Computed values

[PBE+D3(BJ)] trigonal Te, +2% biaxial strain in the (0001) plane: E(ε) − E(0) = 3.290 meV atom⁻¹, mean biaxial stress (tension positive) = 0.794 GPa
[MS2] MoReSe3S, sheet: average DOS within approximately ±0.2 eV of the Fermi level = 0.430 states/eV per atom
[PET-MAD-S 1.6+D3(BJ) (machine-learned potential)] Mo₂S₃Se [P3m1], +1.2% uniaxial strain along [11-20]: E(ε) − E(0) = 1.516 meV atom⁻¹, applied uniaxial stress (σ > 0 for tension) = 2.235 GPa
[vdW-DF-C09] PbGeBr₆ [P312]: lowest ω_opt(Γ) (< 0 if imaginary) = -27.20 1/cm
[GGA-PBE] VMnSi₃ [Cmcm]: total magnetic moment per atom = 0.45 μB per atom
[HSE06@PBE] YInGa₂O₆ [P-3m1], -1.5% biaxial strain in the (0001) plane: computed min. direct gap = 3.818 eV
[LDA] In₂AlPAs₂ [Cm], -0.8% uniaxial strain along [010]: cell volume per atom = 24.5 Å3/atom
[PET-MAD-S 1.6 (machine-learned potential)] HfWTi₂O₈ [Cm]: cell volume per atom = 12.8 Å3/atom
[revPBE] CsNaF₂ [R-3m] (remark: doubtful): direction-averaged hole mass mh (harmonic mean) = 2.671 m_e
[RPBE] BaCa2S3 [P-3m1]: direction-averaged hole mass mh (harmonic mean) = 0.488 m_e
[HSE06] RuFeCTe [Pmn2₁] (remark: not the ground state): computed energy band gap = 0.00 eV
[GGA-PBE] PtRu₃ [R-3m], -3% uniaxial strain along [1-100]: cell volume per atom = 14.1 Å3/atom
[MACE-MPA-0 (machine-learned potential)] Ta₂NbMoC₄ [C2/m], +0.75% biaxial strain in the (100) plane: E(ε) − E(0) = 2.261 meV atom⁻¹, mean biaxial stress (tension positive) = 4.292 GPa
[HSE06@PBE] InAl₂As₂Sb [Cm]: computed energy band gap = 1.23 eV
[MACE-MPA-0 (machine-learned potential)] BaSc₂ZrS₄ [C2/m]: lowest ω_opt(Γ) (< 0 if imaginary) = 53.27 1/cm
[HSE06@PBE] SnPbSeTe, 2D sheet (remark: doubtful): conduction band minimum below the vacuum level = 3.10 eV